Computed values

According to r2SCAN+rVV10, CaGeP2 (I-42d, tetragonal) has a ρ of 3.20 g cm⁻³, a formation energy ΔE_cp relative to the most competing phases of 95 meV atom⁻¹ and a cohesive energy of 3.98 eV per atom.

At the r2SCAN+rVV10 level, As2Cr3O2Sr2 (I4/mmm, tetragonal) shows a ρ of 5.67 g cm⁻³, a cohesive energy of 4.58 eV per atom and a N(E_F) of 0.36 per eV per atom.

According to r²SCAN, CaF5La (I41md, tetragonal) has a ρ of 5.01 g cm⁻³ and a cohesive energy of 5.80 eV per atom.

At the r2SCAN+U level, BaCaCo2O5 (P4mm, tetragonal) shows a ρ of 5.57 g cm⁻³ and a N(E_F) of 0.31 per eV per atom.